Simulation summary

crystal & space group & case & functional & remark & result & measured \\
\hline
cubic tin monotelluride & - & Mn at the Sn position ($\mathrm{Mn_{Sn}}$), site fraction 1/16 & DFT-PBEsol & - & energy of substitution 0.9 eV & - \\
c-indium sesquioxide & - & Gd at the In position ($\mathrm{Gd_{In}}$) (site 2 of 2), site fraction 1/16 & DFT (r2SCAN) & - & net spin magnetic moment per cell 7 μ_B; largest on-site spin moment 6.900 μ_B & - \\
Sc$_4$PAsSb$_2$ & No. 10 & Sn at the As position ($\mathrm{Sn_{As}}$), site fraction 1/4 & DFT (r2SCAN) & - & energy of substitution 2.5 eV & - \\
PdRuF6 & R-3 & - & SevenNet-l3i5 (machine-learned potential) & - & mean atomic volume 14 Å^3/atom & - \\
Sc4TlIn3Se8 & R-3m & - & MACE-MPA-0 (machine-learned potential) & - & formation energy per atom -1.2 eV/atom & - \\
PtY$_2$Si & No. 38 & - & DFT-PBEsol & - & density of states N(E) averaged over approximately E$_F$ ± 0.2 eV 0.665 states/eV per atom; Fermi velocity averaged over the Fermi surface 3.026 10⁵ m/s; shear modulus (VRH average) 41.76 GPa; Hill Young's modulus E$_H$ 109.9 GPa; ν$_{VRH}$ 0.316; longitudinal sound speed in the polycrystalline material 4.491 km/s & - \\
Zr$_2$HfCo$_6$Si$_6$ & No. 69 & - & DFT (r2SCAN) & - & formation energy per atom -0.7 eV/atom & - \\
HgFr$_2$F$_2$Cl$_2$ (0 0 1) & No. 139 & 8.0 Å thick & DFT (r2SCAN) & - & EA 2.8 eV & - \\
Ca2SnO4 & Pbam & Cd substituting for Sn, 1 in 4 & DFT-PBEsol & doubtful: the moment doesn't fit the electron count, so bands are partly filled on this k-mesh & net spin magnetic moment per cell 1.328 μ_B; largest on-site spin moment 0.195 μ_B & - \\
ε-indium monoselenide & - & Ir at the In position ($\mathrm{Ir_{In}}$) (site 2 of 2), site fraction 1/16 & DFT (r2SCAN) & - & calculated gap between the highest occupied and lowest unoccupied levels 0.000 eV & - \\
K$_2$RbH$_2$F & No. 139 & - & DFT (r2SCAN) & - & mean atomic volume 22 Å^3/atom & - \\
Al$_2$In$_2$N$_3$Sb & No. 6 & neutral In vacancy ($\mathrm{V_{In}}$) (site 2 of 4), supercell of 32 atoms & DFT (r2SCAN) & doubtful & density of states N(E) averaged over approximately E$_F$ ± 0.4 eV 0.125 states/eV per atom & - \\
Zn$_3$HgSe$_4$ & No. 156 & Ag at the Hg position ($\mathrm{Ag_{Hg}}$), site fraction 1/4 & r²SCAN+D4 & doubtful: the moment doesn't fit the electron count, so bands are partly filled on this k-mesh & calculated largest energy gap near the Fermi level 0.723 eV; calculated gap between the highest occupied and lowest unoccupied levels 0.000 eV & - \\
Co$_2$La$_4$Mg$_3$ (1 1 0) & No. 10 & 6.6 Å thick & HSE03 & - & calculated energy gap 0.0 eV & - \\
TiZrHf$_2$N$_4$ & No. 156 & O at the N position ($\mathrm{O_{N}}$) (next to 6 Hf), site fraction 1/16 & DFT (LDA) & doubtful: it includes the strain energy of another functional's geometry & energy of substitution -1.7 eV & - \\
Ga$_2$InBAs$_4$ (11-20) & No. 160 & 7.8 Å thick & DFT (r2SCAN) & - & surface energy per unit area 0.4 J/m^2 & - \\
SnSiGe2 & Pmm2 & Pb substituting for Sn (site 3 of 3), 25% Pb & MS1 & - & calculated gap between the highest occupied and lowest unoccupied levels 0.000 eV & - \\
Co3Pd2CuSe8 & R3m & neutral Co-on-Se antisite (next to 2 Co, 1 Cu and 1 Pd), 28-atom cell & DFT (r2SCAN) & - & density of states N(E) averaged over approximately E$_F$ ± 0.4 eV 0.419 states/eV per atom; spin polarization near E$_F$ -6.63 %; net spin magnetic moment per cell 2.442 μ_B; largest on-site spin moment 2.075 μ_B & - \\
IrFeB & - & (100)-oriented film, slab thickness of about 8 Å, indexed in the ordered cell, Fe atoms nearest the surface replaced with Co & hybrid DFT (HSE06) & doubtful & electron work function 5.0 eV & - \\
InIr$_4$Se$_8$ & No. 119 & Pt at the Ir position ($\mathrm{Pt_{Ir}}$), site fraction 1/8 & MACE-MPA-0 (machine-learned potential) & - & energy of substitution -0.2 eV & - \\
Bi$_4$S$_5$Se & No. 12 & - & DFT-PBEsol & - & formation energy per atom -0.3 eV/atom & - \\
R-niobia & - & - & N12 & - & calculated energy gap 2.4 eV & Nb2O5 (phase not stated): band gap 3.4 eV (approximate) \\
Ir$_4$As$_4$Te$_3$Se & No. 146 & - & DFT-PBEsol & - & formation energy per atom -0.5 eV/atom & - \\
In$_6$Ir & No. 123 & - & DFT (r2SCAN) & - & density of states N(E) averaged over approximately E$_F$ ± 0.4 eV 0.439 states/eV per atom & - \\